Computed values

oxygen adlayer formed by exposing Ru(0001) to 3 langmuirs of O2 at 350 K
functional: kinetic Monte Carlo on the mean of r²SCAN and BEEF-vdW
O coverage: 0.28 ML

O adsorbed on monolayer Pt on Ir(111) after exposure to 300 L of O2 at 250 K
functional: kinetic Monte Carlo on r²SCAN (VASP)
O coverage: 0.00 ML